DFT results

TaNb3Ni4Si4 in Pm was studied in r2SCAN, where its Nb–neighbour distance averaged over the 11 closest atoms equals 2.748 Å and its Ta–neighbour distance averaged over the 11 closest atoms equals 2.742 Å.